Computed values

harmonic transition-state theory on r2SCAN+rVV10//rev-vdW-DF2 predicts that the elementary step HCOOH* → CHOH* + O* over Ru(0001) in the presence of 1.3 adsorbed PhEt molecules per nm² (1.59 nm² cell, PhEt: ethylbenzene) (remark: the same calculation in rev-vdW-DF2 missed its lab check on clean surfaces' barriers; any barrier to entering the layer is left out) has a log10 of the reaction probability per collision from the gas (300 °C, if the layer doesn't block it) of -0.6.
harmonic transition-state theory on rev-vdW-DF2 gives the dissociation of adsorbed RhCl(CO)$_2$ into adsorbed Rh(CO)$_2$ and Cl on B-precovered Rh(111) (23.8 B atoms per nm²) (A = 1.01 nm²) (remark: this method missed its lab check on clean surfaces' barriers; the layer has a lower arrangement that the search missed; the barrier may be too high, as the path starts above the reactants' lowest state; the saddle has no imaginary mode on a rigid slab; the surface itself rearranges; the layer rearranges into a lower form than its reference; may be too fast, as any rise to the separated fragments isn't counted) a log10 of the reaction probability per collision from the gas (300 °C) of 0.0.
harmonic transition-state theory on optB88-vdW//rev-vdW-DF2 gives the dissociation of adsorbed MoCl$_5$ into adsorbed MoCl$_4$ and Cl on O-precovered Mo(110) (6.2 O atoms per nm²) (A = 1.12 nm²) (remark: the same calculation in rev-vdW-DF2 missed its lab check on clean surfaces' barriers; the saddle has no imaginary mode on a rigid slab; the layer rearranges into a higher form than its reference, and a lower one may exist; may be too fast, as any rise to the separated fragments isn't counted) a log10 of the reaction probability per collision from the gas (300 °C, if the layer doesn't block it) of 0.0.
harmonic transition-state theory on rev-vdW-DF2 gives C$_2$H$_2$(ads) → 2 CH(ads) on Ir(111) with 3.9 preadsorbed C atoms per nm² (A = 1.03 nm²) (remark: this method missed its lab check on clean surfaces' barriers; the search may have missed a lower arrangement of the layer; the barrier may be far too high, as the top wasn't joined to the reactant; any barrier to entering the layer is left out; no saddle, as the path falls straight to the products) a log10 of the reaction probability per collision from the gas (300 °C, if the layer doesn't block it) of 0.0.